DFT results

| compound | functional | remark | result |
|---|---|---|---|
| trigonal platinum diselenide (0001)/tetragonal pentamolybdenum trisilicide (110) junction | r2SCAN+rVV10 | - | work of separation 1.63 J/m²; minimum atom–atom distance between film and substrate 2.42 angstrom; ΔΦ (film relative to the substrate) 0.388 eV |
| orthorhombic calcium metaniobate (110)/cubic potassium fluoride (100) junction | r2SCAN+rVV10 | - | work of separation 0.690 J/m²; minimum atom–atom distance between film and substrate 2.01 angstrom; interface dipole potential step ΔV 2.19 eV |
| P63/mmc WSe2(0001) on Pnma BaI2(001) | r2SCAN+rVV10 | - | work of separation 0.230 J/m²; minimum atom–atom distance between film and substrate 3.48 angstrom; interface dipole potential step ΔV -0.170 eV |
| orthorhombic silicon diselenide (010)/monoclinic gallium oxide (100) junction | r2SCAN+rVV10 | - | work of separation 0.292 J/m²; minimum atom–atom distance between film and substrate 3.02 angstrom; interface dipole potential step ΔV -0.533 eV |
| rhombohedral PdCoO₂(0001)/triclinic In₄Sn₃O₁₂(001) junction | r2SCAN+rVV10 | this method failed a lab check: work of separation | work of separation 2.61 J/m² |
| cubic barium fluoride (111)/rhombohedral antimony telluride (0001) junction | r2SCAN+rVV10 | - | work of separation 0.235 J/m²; minimum atom–atom distance between film and substrate 3.85 angstrom; interface dipole potential step ΔV 0.0614 eV |
| cubic Ir₃Ge₇(100)/cubic titanium nitride (100) junction | r2SCAN+rVV10 | - | work of separation 1.46 J/m²; minimum atom–atom distance between film and substrate 2.31 angstrom; ΔΦ (film relative to the substrate) 1.98 eV |
| Fm-3m CdO(100) on P3221 SiO2(10-11), fit 2 | r2SCAN+rVV10 | - | work of separation 1.59 J/m²; minimum atom–atom distance between film and substrate 1.64 angstrom; interface dipole potential step ΔV -2.29 eV |